Computed values

1. adsorbed SiHCl3 on Ni–Si-terminated NiSi(010) (lattice constants ordered b < a < c): detailed balance with unit sticking on optB88-vdW//rev-vdW-DF2 (remark: the same calculation in rev-vdW-DF2 missed its lab check on binding energies; some starts fell apart, so it may be short-lived) desorption rate constant at 200 °C, log10(k/s⁻¹) 7.0, desorption rate constant at 300 °C, log10(k/s⁻¹) 8.7, desorption rate constant at 400 °C, log10(k/s⁻¹) 9.9
2. HCHO adsorbed on the Ir(100) surface: detailed balance with unit sticking on RPBE//rev-vdW-DF2 (remark: the same calculation in rev-vdW-DF2 missed its lab check on binding energies) desorption rate constant at 200 °C, log10(k/s⁻¹) 11.1, desorption rate constant at 300 °C, log10(k/s⁻¹) 12.2, desorption rate constant at 400 °C, log10(k/s⁻¹) 12.9
3. CH3I adsorbed on Si-terminated Mo5Si3(110): detailed balance with unit sticking on rev-vdW-DF2 (remark: this method missed its lab check on binding energies) desorption rate constant at 200 °C, log10(k/s⁻¹) 6.4, desorption rate constant at 300 °C, log10(k/s⁻¹) 7.9, desorption rate constant at 400 °C, log10(k/s⁻¹) 8.9
4. Al(iPr-amd)Cl2 adsorbed on the aluminum-terminated Ni2Al3(10-11) slab, iPr-amd: N,N'-diisopropylacetamidinate: detailed balance with unit sticking on r²SCAN+rVV10//rev-vdW-DF2 (remark: the same calculation in rev-vdW-DF2 missed its lab check on binding energies; some starts fell apart, so it may be short-lived) desorption rate constant at 200 °C, log10(k/s⁻¹) 1.9, desorption rate constant at 300 °C, log10(k/s⁻¹) 5.2, desorption rate constant at 400 °C, log10(k/s⁻¹) 7.5